Calculated properties

Mn8CN (Fm-3m, No. 225) was studied in BEEF-vdW (remark: doubtful), where its enthalpy of mixing ΔH_mix from the Pm-3m end members Mn4N and Mn4C equals -2.927 meV atom⁻¹.